Computed values

According to r2SCAN+rVV10, H/Si₀.₅Ge₀.₅(100)-p(2×2) (buckled dimers) at 13.1 H nm⁻², from the clean surface (lateral cell area of 1.23 nm²) (remark: a rebuilt layer, which a real surface needn't reach; from a provisional projection; one random arrangement of the alloy) has an average ICOHP of intact back bonds to Ge and Si before modification, for surface Si that bonds to 1 added H of -5.14 eV and a modified-surface average ICOHP of uncleaved back bonds to germanium and silicon, for surface silicon bound to 1 of the introduced hydrogen atoms of -5.45 eV.

At the PBEsol (partly with r2SCAN force constants) + T-matrix and Boltzmann transport level, the point defect Fe_Ga in beta-Ga₂O₃ (octahedrally coordinated Ga site, +1 charge state, spin with 2 unpaired electrons, without carrier scattering, 1e20 cm⁻³ defects) (remark: the same calculation in r2SCAN missed its lab check on dopants that give free carriers; the defect's scattering is probably a little low; leaves out scattering by the defect's spin or reorientation; the change in the bonds probably reaches beyond the atoms calculated; sensitive to a small gap between the defect's levels) shows a mean defect scattering rate of 1.5 THz phonons of 0.58 ns⁻¹, a mean defect scattering rate of 2 THz phonons of 2.7 ns⁻¹, a mean defect scattering rate of 3 THz phonons of 8.7 ns⁻¹, a mean defect scattering rate of 4 THz phonons of 33 ns⁻¹ and a mean defect scattering rate of 6 THz phonons of 50 ns⁻¹.

At the PBEsol on HSE06 geometries level, a nearest-neighbor Al_Si–Si_Hf pair in zircon-type HfSiO₄ (spin-1/2 center with charge 0 and roughly C1 symmetry) (remark: a lower, rearranged state exists) shows a spin population summed over all Al atoms of 0.00 electrons, a spin population summed over all Hf atoms of 0.00 electrons, a spin population summed over all O atoms of 1.00 electrons and a spin population summed over all Si atoms of -0.01 electrons.

According to rev-vdW-DF2 on r2SCAN+rVV10 geometries, a single F atom on a freestanding 1H-WS₂ monolayer with one S vacancy in the top surface (remark: barely checked against measurements) has an adsorption energy E_ads at the most favourable site (referenced to the free atom, positive means bound) of 4.19 eV, a relative energy at the most stable site, ½ F₂ reference of -3.01 eV and an energy relative to an adatom on the pristine sheet, at its deepest site of -2.51 eV.

According to DFT-r2SCAN, an O atom (bonded to 1 Ga and 2 Zn; 3.17 Å from the defect) at an O vacancy with one H 2.1 Å away (charge -1; as H on metal; the missing O was bonded to 3 Ga; the metals nearest to the vacant site are Ga at 1.5 Å, Ga at 1.6 Å, Ga at 2.1 Å, Ga at 3.2 Å and Zn at 3.3 Å) in amorphous Ga-Zn mixed oxide with a molar Ga-to-Zn ratio of 5:1 (remark: not checked against measurements; a learned potential made the glass; metals trap two of the electrons; without the cell's charged background, about 0.2 eV higher per unit of positive charge; with the core hole its sign may differ) has an initial-state ΔBE(O 1s) vs. the O mean in the defect-free film of -0.47 eV and an initial-state O 1s core-level binding energy shift relative to the same atom in the defect-free structure of -0.05 eV.

At the DFT-r2SCAN level, a Si monovacancy near the interface between HfO₂ and Si(001) (0.3 Å into the Si from interface 2, the lower (001) face of Si against HfO2, at a site bonded to 2 O + 2 Si) (remark: one site in one model; the defect moves or rebonds away from this site; includes a wider rearrangement of the stack; the same calculation in HSE06 missed its lab check) shows a defect effective U parameter centered on charge state +1 of -2.05 eV and a defect effective U parameter centered on charge state 0 of 2.11 eV.

According to ωB97X-D3(BJ), the Zr(CH₃O)₃Cl···CH₃OH precursor complex on the gas-phase protolysis pathway to Zr(CH₃O)₄ + HCl (singlet state) has a zirconium–chlorine distance for the bond that the reaction cleaves of 2.45 angstrom, a Zr-Cl MBO (bond broken on reaction) of 0.79, a hydrogen–oxygen distance for the bond that the reaction cleaves of 0.97 angstrom, a H-O MBO (bond broken on reaction) of 0.94, a d(Zr–O) for the bond formed by the reaction of 2.35 angstrom and a bond order (Mayer) of the Zr–O bond formed on going from reactants to products of 0.27.

At the DFT-r2SCAN level, vacancy-mediated Li diffusion in AlIr (space group Pm-3m) (substituting for Al, as a complex with a vacant Al site) (remark: this method missed its lab check; the ideal crystal is unstable in this method; may not be converged with the cell's size; an upper bound) shows an Ea for diffusion at constant cv of 2.97 eV.

At the BEEF-vdW on rev-vdW-DF2 geometries level, an ordered monolayer of the carboxylic acid C3H6O2 (R-COOH → RCOO* + ½ H2, R = ethyl) on clean Pt(111) (Γ = 4.28 molecules nm⁻², 2/cell) (remark: not checked against measurements) shows an energy of reaction per attached molecule starting from the unfunctionalised substrate and the gas (negative if downhill) of -0.07 eV and a Φ_bare of 5.92 eV.

At the DFT-r2SCAN level, an In atom (bonded to 5 O; to 6 O without the defect; 2.69 Å from the defect) at an O vacancy holding two H (charge +2; as one H on metal and a hydroxyl; the missing O was bonded to 2 In and 1 Ga; nearest metals Ga at 1.8 Å, In at 2.3 Å, In at 2.4 Å, Zn at 3.4 Å and Zn at 3.7 Å) in a-In–Ga–Zn–O with cation ratio In:Ga:Zn = 5:1:6 (remark: not checked against measurements; a learned potential made the glass; without the cell's charged background, about 0.2 eV higher per unit of positive charge; with the core hole its sign may differ) shows an initial-state ΔBE(In 1s) vs. the In mean in the defect-free film of -0.17 eV and an initial-state In 1s core-level binding energy shift relative to the same atom in the defect-free structure of -0.32 eV.

At the DFT-r2SCAN level, a nearest-neighbor S_C–S_C pair in C (space group Fd-3m) (charge +1, C2h symmetry, atom: one of the defect's two S, with 3 C and 1 S as neighbours) shows a maximum eigenvalue of the atom's 3×3 on-site Hessian block (all other atoms frozen) of 87.8 eV/Å², an on-site IFC (intermediate axis, other atoms fixed) of 34.4 eV/Å² and an on-site force constant along the softest direction (all other atoms fixed) of 32.8 eV/Å².

According to DFT-HSE06, a nearest-neighbor Si_Hf–V_O pair in ZrHfO₄ (space group Pc) (O position, neighbour shell 2 Hf + 1 Zr averaging 2.11 Å, spin moment 0 μB at q = 0, 1 μB at q = -1, metastable at q = 0) (remark: the host also self-traps holes; such energies were too low in their lab check) has a vertical luminescence energy for valence-band hole capture, initial defect charge -1 of 3.59 eV.

At the r2SCAN-D4//ωB97X-D3(BJ) level, the vapor-phase conversion of SiH₂Br₂ and AlH₃ into SiH₃Br and AlH₂Br by exchange of ligands (remark: not checked against measurements) shows an enthalpy change from reactants to products at 298 K of -76.7 kJ/mol.

According to r2SCAN on r2SCAN+rVV10 geometries, the reaction Ga-O + NH3 → Ga-NH2 + H-O of one molecule with one Ga-O bond in amorphous InGaZnO4 (at one 1.91 Å bond picked for a low transition state, with the attacked Ga bonded to 5 O, and the leaving O to 2 Ga and 1 In at angles of 104° and 105° to the bond) (remark: barely checked against measurements; a learned potential made the glass; other bonds change too; probably about 0.2 eV too low, to judge by coupled cluster on molecules; the search is unsure in glasses with a metal; includes the molecule's move from another atom, where it may react more easily) has a reaction barrier measured from the molecule's most stable state beside the bond of 1.04 eV.

According to r2SCAN+rVV10//rev-vdW-DF2, CH₃CH₂OH(ads) → CH₂CH₂OH(ads) + H(ads) on Mo(110) at a (CH₃)₃CN precoverage of 2.9 nm⁻² (simulation cell of 1.75 nm² in the surface plane) (remark: the same calculation in rev-vdW-DF2 missed its lab check on clean surfaces' barriers; the clean surface's cell may differ in width) has a transition-state energy relative to that on the clean surface, both referenced to the gas phase of 0.69 eV.

According to HISS, a nearest-neighbor Al_Ga–Li_Ga pair in wurtzite GaN (net magnetization 1 μB (q = -1), 0 μB (q = -2)) (remark: such barriers missed their lab check, and real ones can be far lower) has a classical e⁻ capture barrier (CCD curve crossing, q_initial = -1) of 0.70 eV, a Marcus activation energy for electron capture by the defect in charge state -1 of 0.72 eV and a ΔEb for h⁺ capture (Marcus), initial charge state -2 of 0.14 eV.